{"compound": "Ba4CaSe5", "space_group": "I4/mmm", "method": "DFT (PBEsol)", "remark": "doubtful", "electron effective mass m* [m0]": 0.41}
{"compound": "MgAl2Se2S2", "space_group": "P2", "method": "DFT (PBEsol)", "electron effective mass m* [m0]": 0.27}
{"compound": "AgGaGeSe4", "space_group": "I-4", "method": "DFT (PBEsol)", "electron effective mass m* [m0]": 0.13}
{"compound": "CsAlSbH", "space_group": "R3m", "method": "r2SCAN meta-GGA", "remark": "doubtful: two programs disagree under PBEsol", "electron effective mass m* [m0]": 0.32}
{"compound": "BaIn2O4", "space_group": "I41/amd", "method": "EV93", "electron effective mass m* [m0]": 0.35}
{"compound": "Li2InCl3", "space_group": "Immm", "method": "BEEF-vdW", "electron effective mass m* [m0]": 0.62}
{"compound": "Y7InO12", "space_group": "Pm", "method": "AK13", "electron effective mass m* [m0]": 1.46}
{"compound": "ordered Na0.5Li2.5H2At", "space_group": "C222", "method": "EV93", "electron effective mass m* [m0]": 0.39}
{"compound": "ordered Sr0.25Ca0.75S", "space_group": "P4/mmm", "method": "DFT-LDA", "remark": "doubtful", "electron effective mass m* [m0]": 0.39}
{"compound": "Sr2HgO3", "space_group": "R-3m", "method": "DFT (PBEsol)", "remark": "doubtful: two programs disagree under PBEsol", "electron effective mass m* [m0]": 0.61}
{"compound": "Zn3Si2GeP6", "space_group": "C2", "method": "r2SCAN+SOC", "electron effective mass m* [m0]": 0.22}
{"compound": "ordered P2Se0.25S0.75", "space_group": "Cm", "method": "r2SCAN+rVV10", "electron effective mass m* [m0]": 0.36}